Calculated properties

PET-MAD-S 1.6 (machine-learned potential) gives Cu3AlS4 [I-42m] an elastic constant C44 of 35.00 GPa, a Poisson's ratio (Hill average) of 0.365, a longitudinal speed of sound in a polycrystal of 5.456 km/s, a transverse speed of sound in a polycrystal of 2.514 km/s and an elastic Debye temperature of 322.6 K.
DFT (LDA) predicts that hexagonal Ag6InSn [P-6m2] has a formation energy of -0.1 eV per atom.
DFT-PBEsol gives trigonal In6PSb5 [P3m1] a volume of 33 Å³ per atom.
DFT-r2SCAN gives tetragonal Cs2CdMgI2Br4 [I4/mmm] (remark: without LO-TO splitting) a highest zone-center phonon of 214 cm⁻¹.
PET-OMat-S (machine-learned potential) predicts that orthorhombic Ir6Zn3ZrAl2 [Immm] has a shear modulus (Hill average) of 98.12 GPa, a Young's modulus (Hill average) of 254.4 GPa, a highest zone-centre vibration of the computed cell of 312.0 cm⁻¹, an energy of mixing from Ir2ZnAl and Ir2ZnZr in the Fm-3m structure of -11.59 meV/atom, a Poisson's ratio (Hill average) of 0.296 and a longitudinal speed of sound in a polycrystal of 4.882 km/s.
HSE06+D3(BJ) predicts that rhombohedral Cu2TiCl6 [R3] (lattice parameters set to Cu2SnCl6 values) has a calculated band gap of 2.1 eV.
SevenNet-0 (machine-learned potential) gives rhombohedral Mg4PdAg2 [R-3m] a volume of 20 Å³ per atom.
optB88-vdW gives hexagonal Ti3Cu4Sn2 [P-62m] a formation energy of -0.1 eV per atom.